Q: What does r2SCAN+rVV10 give for Sc-doped wurtzite AlN with Sc on 33.3% of cation sites, filling adjacent (0001) planes one after another (Al32Sc16N48 supercell, cell relaxed to zero stress, no domain walls)?
A: The stress-form piezoelectric constant (e33) is 1.61 C/m², the stress-form piezoelectric constant (e31) is -0.52 C/m², the stress-form piezoelectric constant (e15) is -0.40 C/m² and the e31,f is -1.27 C/m².

Task: estimate the HSE06 ΔSCF on r2SCAN+rVV10 geometries result for a surface O atom (bonded to Si, and to Si of the adsorbate; 0.9 Å below the adsorbate-free surface's top heavy atom) beside reacted SiF4 (split into F3Si (on O) and F (on Si)) on surface of dried amorphous SiO2, with exposed Si atoms under strain and 1.4 free OH per square nanometre (surface coverage 0.69 nm⁻²) (remark: its lab check passed, but had no case like this; one small patch, and a learned potential made the glass; the surface is metastable, as it has a lower form; other products may be lower).
Answer: O 1s core-electron binding energy (CEBE) from the adsorbate-free substrate's vacuum level on a scale anchored to one measured line 538.90 eV and XPS chemical shift of O 1s from the substrate component 0.74 eV

Task: estimate the transition-state theory on ωB97M-V//r2SCAN+rVV10 with a CCSD(T) cluster correction result for the reaction Si2H6(g) + H* → SiH3* + SiH4(g) (exchange with a surface group; the molecule's Si atom gives one of its own H atoms to the leaving group, and takes the surface's) at a surface Si atom on H-terminated Si(001)-(2×1) under +3.0% in-plane strain (surface cell area 2.51 nm²) (remark: not checked against measurements).
Answer: log rate (base 10, s⁻¹ per free site) with the gas at 1 Torr as the initial state, at 400 °C -8.7, log rate (base 10, s⁻¹ per free site) with the gas at 1 Torr as the initial state, at 600 °C -6.0, log rate (base 10, s⁻¹ per free site) with the gas at 1 Torr as the initial state, at 800 °C -4.3, log rate (base 10, s⁻¹ per free site) with the gas at 1 Torr as the initial state, at 1000 °C -3.1, log10 of the surface reaction rate constant in s⁻¹, starting from the adsorbed state, at 400 °C -1.6 and log10 of the surface reaction rate constant in s⁻¹, starting from the adsorbed state, at 600 °C 1.7

Task: estimate the r2SCAN+rVV10//rev-vdW-DF2 result for RuI2 surface species on a RuAl(100) slab with aluminum termination (remark: the same calculation in rev-vdW-DF2 missed its lab check).
Answer: formation energy (reference species: Ru(s), HI(g), H2(g)) -2.55 eV

Task: estimate the LAK on r2SCAN geometries result for an O atom (bonded to 1 In, 2 Ga and 1 Zn; 2.99 Å from the defect) at an O vacancy (charge +2; the missing O was bonded to 2 Ga and 1 Zn; nearest metals Zn at 2.1 Å, Ga at 2.3 Å, Ga at 2.8 Å, Zn at 3.1 Å and In at 3.1 Å) in amorphous In-Ga-Zn oxide (In:Ga:Zn = 2:1:2) (remark: such values missed their lab check; a learned potential made the glass).
Answer: ¹⁷O quadrupolar coupling constant C_Q -2.16 MHz

Task: estimate the r2SCAN result for the Si vacancy on Ni/Si-terminated δ-Ni2Si(001) (unreconstructed surface, lowest-energy termination) (remark: this method missed its lab check on pure metals' adatoms; its lowest form is Si vacancy plus Ni vacancy plus Ni adatom; a lower path may exist; a lower form of the defect may exist; may not be converged with the cell's size; this ideal face wouldn't be stable in equilibrium).
Answer: E_m (⊥ [010]) 1.26 eV and E_saddle (⊥ [010], relative to the unreconstructed defect) 1.11 eV

Task: estimate the rev-vdW-DF2//r2SCAN+rVV10 result for the etch step Br2(g) → Br (on 1 Ge) + Br (on 1 Si) (Br2 breaking its Br-Br bond) on bare Si0.5Ge0.5(100), with buckled dimers (p(2×2)) (1.22 nm² cell) (remark: not checked against measurements; one random arrangement of the alloy).
Answer: product energy minus the sum of the isolated reactant energies -3.95 eV

Q: What does rev-vdW-DF2 give for W(CO)6 on the bare TiN(100) surface (molecular adsorbate, areal density 0.86 nm⁻²) (remark: the same calculation in r2SCAN+rVV10 missed its lab check)?
A: The electronic adsorption energy ΔE_ads, exothermic negative is -1.14 eV.

Task: estimate the r2SCAN+rVV10 result for Mo(CO)6 adsorbed on a full inhibitor layer of 1,3-dimethylimidazol-2-ylidene (bound by IMe → C5H7N2* + ½ H2; 2.6 per nm²) on bare (110) face of molybdenum (1.54 nm² surface unit cell) (remark: not checked against measurements; the adsorbed precursor has a lower state, perhaps behind a barrier).
Answer: E_ads of the molecule (negative = bound) -0.58 eV

Q: What does HSE06 give for a defect pair of N on the O site and F on the O site in m-HfO2 (charge -1, spin 1/2, on the O site with 4 Hf at a mean 2.20 Å and the O site with 3 Hf at a mean 2.08 Å, about C1 symmetry, nucleus: Hf with 6 O at 2.07 to 2.28 Å and 1 F at 2.17 Å, with the most spin) (remark: hardly checked against measurements for such a metal; the orbital term is left out, and may be large; the isotropic part lacks core polarization)?
A: The ¹⁷⁷Hf Fermi contact hyperfine interaction is -12.6 MHz and the dipolar ¹⁷⁷Hf hyperfine coupling constant T (A∥ = a_iso + 2T) is 7.49 MHz.

Task: estimate the DD-RSH-CAM result for Fe on the In site in bixbyite In2O3 (Wyckoff 8a site, 6-fold coordinated by O, mean neighbour distance 2.18 Å) (remark: this charge state isn't settled).
Answer: distance between Fe and its nearest neighbor O in the +3 charge state 1.97 angstrom, off-center displacement of Fe (charge state +3) 0.19 angstrom, distance between Fe and its nearest neighbor O in the +1 charge state 1.97 angstrom, off-center displacement of Fe (charge state +1) 0.14 angstrom, distance between Fe and its nearest neighbor O in the 0 charge state 2.08 angstrom and off-center displacement of Fe (charge state 0) 0.00 angstrom

Task: estimate the HSE06 result for an O vacancy in amorphous In-Ga oxide (In:Ga = 1:2) (mean over samples, Fermi level at the conduction band minimum, against ½O2) (remark: a learned potential made the glass; not checked against measurements).
Answer: formation energy at the most stable site in charge state +2 2.32 eV and formation energy at the most stable site in charge state 0 2.58 eV

Q: What does scalar-relativistic r2SCAN give for a neutral Al atom interacting with a neutral Cd atom in vacuum (minimum-energy electronic state among those found)?
A: The ΔE from the lowest to the next-lowest electronic configuration found at R = 1.4 Å is 0.29 eV, the ΔE from the lowest to the next-lowest electronic configuration found at R = 1.5 Å is 0.10 eV, the ΔE from the lowest to the next-lowest electronic configuration found at R = 1.6 Å is 0.07 eV, the ΔE from the lowest to the next-lowest electronic configuration found at R = 1.8 Å is 0.41 eV, the ΔE from the lowest to the next-lowest electronic configuration found at R = 2 Å is 0.74 eV and the ΔE from the lowest to the next-lowest electronic configuration found at R = 2.4 Å is 0.83 eV.

Q: What does r2SCAN give for an O atom (bonded to 1 In and 2 Zn; 3.53 Å from the defect) at interstitial H (charge +1; as a hydroxyl; nearest metals Ga at 2.5 Å, Zn at 2.5 Å, Zn at 2.5 Å, Zn at 2.6 Å and Ga at 3.0 Å) in InGaZnO4 with an amorphous structure (remark: not checked against measurements; a learned potential made the glass; without the cell's charged background, about 0.2 eV higher per unit of positive charge; with the core hole its sign may differ)?
A: The initial-state chemical shift of the O 1s binding energy from its mean in the defect-free film is -0.69 eV and the initial-state chemical shift of the O 1s XPS binding energy from the same atom's defect-free value is -0.03 eV.

Task: estimate the RPBE result for cluster of 5 Rh atoms on Ru(0001) (no reaction with the surface) (remark: the same calculation in r2SCAN+rVV10 missed its lab check).
Answer: energy of the heaped or upright form less the flat-lying form 1.28 eV

Task: estimate the B2GP-PLYP-D3(BJ)//ωB97X-D3(BJ) result for the gas-phase dissociation GeH2MeCl → GeH2Cl + CH3 (remark: not checked against measurements).
Answer: bond dissociation energy at 0 K 3.35 eV